DFT results

Within DFT-HSE06, an Al-for-Ge substitution (Al_Ge) (site 1 of 2) in LaGe2TaO8 in I-4, #82 (on 1 of 4 sublattice sites) (remark: doubtful: it includes the strain energy of another functional's geometry) is found to have an energy of substitution of -0.77 eV. MnFe5Ge3 (manganese iron germanide) in P-31m, #162 was studied in GAM, where its density of states within about 0.4 eV of the Fermi energy equals 0.939 states/eV per atom, its spin polarisation near the Fermi level equals -41.68 % and its highest spin moment of any atom equals 2.799 Bohr magnetons. Within DFT-r2SCAN, the (10-10) face of Sc6PtTe2 (scandium platinum telluride) in P-62m, #189 (slab thickness = 6.7 Å) is found to have a density of states within about 0.2 eV of the Fermi energy of 1.189 states/eV per atom. The (110) face of Co5Si (cobalt silicide) in P4/mmm, #123 (slab thickness = 5.4 Å) was studied in DFT-r2SCAN, where its magnetic moment equals 1.28 μB/atom. Within DFT-HSE06, the (100) face of LaPd2GaGe (lanthanum palladium gallium germanide) in P4/nmm, #129 (slab thickness = 4.3 Å) is found to have a work function φ of 3.75 eV. Within r²SCAN+D3(BJ), Te substituting for Se in TiNbSe in P4/nmm (1 in 8) is found to have a density of states within about 0.4 eV of the Fermi energy of 0.604 states/eV per atom. A neutral S interstitial (S_i) in CdSb6S8I4 in P-1, #2 (relative to the pure elements, supercell of 38 atoms) was studied in SevenNet-0 (machine-learned potential), where its formation energy equals 0.52 eV. A Sb-for-Ge substitution (Sb_Ge) in Zr4NiGe (zirconium nickel germanide) in I422, #97 (on 1 of 4 sublattice sites) was studied in DFT-r2SCAN, where its density of states within about 0.4 eV of the Fermi energy equals 1.062 states/eV per atom.